[PBEsol] TaNb2C3 [P4/nmm]: wavenumber of the lowest-lying optical phonon at the Brillouin zone centre (negative if imaginary) = 96.39 cm^-1
[PET-OMAD-S (machine-learned potential)] MoPd5 [#189]: wavenumber of the lowest-lying optical phonon at the Brillouin zone centre (negative if imaginary) = 113.0 cm^-1
[PET-OMAD-S (machine-learned potential)] Hf2TaGe6 [C222]: wavenumber of the lowest-lying optical phonon at the Brillouin zone centre (negative if imaginary) = 76.41 cm^-1
[PBEsol] ordered LaP0.8Sb0.2 [#12]: wavenumber of the lowest-lying optical phonon at the Brillouin zone centre (negative if imaginary) = 72.78 cm^-1
[PET-OMat-S (machine-learned potential)] Ag2Al4Cu3Ti [#8]: wavenumber of the lowest-lying optical phonon at the Brillouin zone centre (negative if imaginary) = 68.71 cm^-1
[PBEsol] AgRhTe4 [#10]: wavenumber of the lowest-lying optical phonon at the Brillouin zone centre (negative if imaginary) = 62.78 cm^-1
[PBEsol] TiCrC [R3m]: wavenumber of the lowest-lying optical phonon at the Brillouin zone centre (negative if imaginary) = 265.9 cm^-1
[PET-OMat-S (machine-learned potential)] Al3NiTa2 [#194]: wavenumber of the lowest-lying optical phonon at the Brillouin zone centre (negative if imaginary) = 101.2 cm^-1
[PBEsol] AgCo3Cu3 [#160]: wavenumber of the lowest-lying optical phonon at the Brillouin zone centre (negative if imaginary) = 46.15 cm^-1
[PBEsol] Ca3AgIn2 [P4/mmm]: wavenumber of the lowest-lying optical phonon at the Brillouin zone centre (negative if imaginary) = 60.19 cm^-1
[PET-OMat-S (machine-learned potential)] InPdPt [#12]: wavenumber of the lowest-lying optical phonon at the Brillouin zone centre (negative if imaginary) = 62.03 cm^-1
[PET-MAD-S 1.6 (machine-learned potential)] BeBr4Cu2 [#121]: wavenumber of the lowest-lying optical phonon at the Brillouin zone centre (negative if imaginary) = 51.94 cm^-1
[rVV10] ordered GaTe0.5Se0.5 [#12]: wavenumber of the lowest-lying optical phonon at the Brillouin zone centre (negative if imaginary) = 16.05 cm^-1
[PBEsol] Fe8Ir [I4/mmm]: wavenumber of the lowest-lying optical phonon at the Brillouin zone centre (negative if imaginary) = 108.3 cm^-1
[PET-MAD-S 1.6 (machine-learned potential)] CaLi4Sb2 [#166]: wavenumber of the lowest-lying optical phonon at the Brillouin zone centre (negative if imaginary) = 67.31 cm^-1
[MEAM (force field)] CoCu6 [R-3m]: wavenumber of the lowest-lying optical phonon at the Brillouin zone centre (negative if imaginary) = 48.25 cm^-1
[PBEsol] Ga2LaSr [#11]: wavenumber of the lowest-lying optical phonon at the Brillouin zone centre (negative if imaginary) = 52.01 cm^-1
[SevenNet-0 (machine-learned potential)] HfMgSc2 [#166]: wavenumber of the lowest-lying optical phonon at the Brillouin zone centre (negative if imaginary) = 54.04 cm^-1
[PBEsol] TaNb2WC4 [R3m]: wavenumber of the lowest-lying optical phonon at the Brillouin zone centre (negative if imaginary) = 75.32 cm^-1
[EAM (force field)] Co2Fe3 [#139]: wavenumber of the lowest-lying optical phonon at the Brillouin zone centre (negative if imaginary) = 169.5 cm^-1
[PBEsol] Ba2AuCu [Fm-3m]: wavenumber of the lowest-lying optical phonon at the Brillouin zone centre (negative if imaginary) = 54.14 cm^-1
[PET-MAD-S 1.6 (machine-learned potential)] LaYAl2 [P4/mmm]: wavenumber of the lowest-lying optical phonon at the Brillouin zone centre (negative if imaginary) = 94.59 cm^-1
[PBEsol] MnSi2VY [#119] (remark: doubtful): wavenumber of the lowest-lying optical phonon at the Brillouin zone centre (negative if imaginary) = 124.6 cm^-1
[PBEsol] Ag2Ga9Mg3 [#12]: wavenumber of the lowest-lying optical phonon at the Brillouin zone centre (negative if imaginary) = 35.43 cm^-1